Simulation summary

At the r2SCAN with half a core hole level, an O atom (neighbours Ga at 1.83 Å (which has 4 O), Ga at 1.87 Å (4 O), In at 2.16 Å (5 O); 2.41 Å from the defect) at an O vacancy (charge +2; the missing O was bonded to 3 In and 1 Ga; nearest metals In at 2.2 Å, In at 2.3 Å, Ga at 2.3 Å, In at 2.7 Å and In at 3.4 Å) in non-crystalline InGaZnO4 formed by cooling at 270 kelvin per picosecond (spectrum broadened by 1 eV, photon energies calibrated using the experimental ZnO peak) (remark: not checked against measurements; a learned potential made the glass; the structure isn't a minimum in HSE06) shows an O K-edge XANES peak height (absolute cross section, peak 1 of 2) of 1.32 Mb and an O K-edge XANES peak height (absolute cross section, 2nd of 2 peaks) of 0.46 Mb.